When Rb2Te2 (Pbam) is calculated with r²SCAN+rVV10 with independent particles and HSE06's gap, where absorption reaches 1 per μm (remark: by direct transitions alone, 0.59 eV above the indirect gap), the photon energy at which the absorption coefficient reaches 1 μm⁻¹ is 2.23 eV.
We ran r²SCAN on ThNbN3 (R3c) and found that its static dielectric constant ε0 is 99.6.
Experiment gives B2O3 (P3121) a density of 2.56 g/cm³ (B2O3-I (hexagonal)) and a cohesive energy of 6.4718 eV per atom (hexagonal, 0 K). We ran r²SCAN+rVV10 on B2O3-I and found that its crystal density is 2.60 g/cm³ and its atomisation energy per atom is 6.81 eV per atom.
When La3Cu3P4 (I-43d) is calculated with r²SCAN, the heat of formation is -0.99 eV per atom.